With scalar-relativistic MP2, we obtain for an isolated system of one neutral sodium atom and one neutral bismuth atom (energies in the center-of-mass system, collision at zero impact parameter, lowest state found) (remark: not checked against measurements; lacks spin-orbit coupling, which matters here) a r_min at 1 eV of 2.189 Å, a r_min at 3 eV of 1.991 Å, a r_min at 10 eV of 1.653 Å, a r_min at 30 eV of 1.340 Å and a r_min at 100 eV of 1.046 Å.

With transition-state theory on r²SCAN+rVV10, we obtain for the reaction O-H* + Hf(MeCp)2Me(OMe) → O-Hf(MeCp)2Me* + MeOH (Hf(MeCp)2Me(OMe) = methoxo(methyl)bis(methylcyclopentadienyl)hafnium) at a full inhibitor layer of trimethoxy(propyl)silane (bound by Si(nPr)(OMe)3 + H* → SiC5H13O2* + CH4O; 2.8 per nm²), less one molecule per cell, on a-SiO2 with a surface OH coverage of 4.1 per nm² (1.45 nm² supercell, gas pressure 10 Pa) (remark: not checked against measurements; a spectator ligand has slipped on or left its metal; one patch of a glass that a learned potential made; the slab has a lower form; with estimated vibrations) a log10 of the rate constant of the reverse reaction in s⁻¹ at 250 °C of 11.0.

With PBEsol on r²SCAN geometries, we obtain for vacancy-mediated migration of Ru in V2AlC (space group P63/mmc) (on the Al sublattice, in a pair with one Al vacancy) (remark: the same calculation in r2SCAN missed its lab check) a diffusion activation energy at constant vacancy concentration of 1.17 eV.

With r²SCAN+rVV10//rev-vdW-DF2, we obtain for the reaction CN* → C* + N* on Si-terminated CoSi2(111) precovered with 16.1 Si per nm² (1.12 nm² surface supercell) (remark: the same calculation in rev-vdW-DF2 missed its lab check on clean surfaces' barriers; the saddle has no imaginary mode on a rigid slab; the surface itself rearranges) a barrier height from the adsorbed reactant to the transition state of 1.99 eV and a ΔE_TS relative to the clean surface (gas-phase reference for both) of -0.39 eV.

Calculations on H interstitial in 3:2:1 (In:Ga:Zn) amorphous In-Ga-Zn oxide (q = -1, hydroxyl site: O coordinated by Ga (2.10 Å), In (2.14 Å), In (2.33 Å), next O 2.31 Å away from H) with DFT-r2SCAN (remark: a learned potential made the glass; this method's wavenumbers just missed their lab check) yield an O-H stretching vibration wavenumber without anharmonic correction of 3608 cm-1, an O–H bond length of 0.973 Å and a net charge on H by Bader partitioning of 0.60 e.

Calculations on the reaction WCl5 → WCl4* + Cl* (dissociative adsorption) on pristine Ru(0001) surface (surface cell area 1.01 nm²) with r²SCAN+rVV10 (remark: this method missed its lab check on barriers; other bonds change too) yield an energy barrier of the reverse step of 0.85 eV.

Calculations on the Si-Cl pair (Si on Cu's site and Cl on Cu's site) in Cu (space group Fm-3m) (108-site supercell) with RPBE on rescaled r²SCAN geometries (remark: the same calculation in r2SCAN missed its lab check on indium's pairs in Cu and Ag) yield a binding energy (most stable structure identified, positive for attraction and negative for repulsion) of 0.074 eV.

With rev-vdW-DF2//r²SCAN+rVV10, we obtain for SiH3Cl adsorbed on the clean, buckled-dimer Si(100)-p(2×2) surface (coverage 0.85 per nm², reacted: split into SiH3 (on Si) and Cl (on Si), 1 Si-Cl bond opened) (remark: the same calculation in r2SCAN+rVV10 missed its lab check; other products may be lower) a reactive chemisorption energy, gas-phase reference (negative = exothermic) of -2.15 eV.

With DFT (LDA), we obtain for P42/nmc tetragonal ZrO2:N (3.12% of anion sites) with charge-compensating V_O (1.56% of O sites) (epitaxially matched to polar-phase (111) at 0% in-plane biaxial strain, oriented to minimize its own energy, Zr32O61N2 cell) (remark: not checked against measurements) a shortest lattice parameter of the pseudocubic cell of 5.043 Å, a median of the three pseudocubic lattice parameters of 5.044 Å and a max(a_pc, b_pc, c_pc) of 5.112 Å.

Calculations on a Ga atom (bonded to 4 O; 3.37 Å from the defect) at an O vacancy (charge 0; the missing O was bonded to 2 In and 2 Ga; nearest metals Ga at 1.5 Å, In at 1.9 Å, In at 2.3 Å, Ga at 2.5 Å and Ga at 3.4 Å) in amorphous In-Ga oxide (In:Ga = 1:2) with DFT-r2SCAN (remark: not checked against measurements; a learned potential made the glass; with the core hole its sign may differ) yield an initial-state chemical shift of the Ga 1s binding energy from its mean in the defect-free film of -0.47 eV and an initial-state Ga 1s core-level shift (CLS) from the same atom's binding energy in the pristine structure of -0.04 eV.

Calculations on interstitial Hf in monoclinic HfO2 (minimum-energy configuration at every charge state) with DFT-r2SCAN (remark: not checked against measurements) yield a relaxation volume of the defect with charge +2, electron chemical potential at the VBM of 15.0 Å3, a trace of the relaxation volume tensor for q = +2, E_F at the CBM of 16.8 Å3, a strain derivative of the defect formation energy, dE_f/dε, for biaxial tension in the (001) plane, q = +2, E_F at the VBM of -168 meV/% and a formation energy strain slope, uniaxial tension ∥ [100], q = +2, E_F − E_VBM = 0 of -5 meV/%.

Calculations on a Zn atom (bonded to 4 O at 1.86 to 2.13 Å) in low-density a-InGaZnO4 (ρ = 5.53 g/cm³) (quenched structure 5, no defects) with LAK on r²SCAN geometries (remark: such values missed their lab check; a learned potential made the glass; the sign means little, as η is near 1) yield an electric quadrupole interaction constant C_Q(⁶⁷Zn) of 27.3 MHz.